Simulation summary

[RPBE//rev-vdW-DF2] CH2CH2OH(ads) → CH2CHOH(ads) + H(ads) on the Ru(0001) surface: activation barrier from the adsorbed reactant = 0.58 eV
[rev-vdW-DF2] the reaction MoH(Cp)* → MoH* + (Cp)* on Mo(321) (remark: this method missed its lab check; only an estimate, as no saddle converged): activation barrier from the adsorbed reactant = 1.36 eV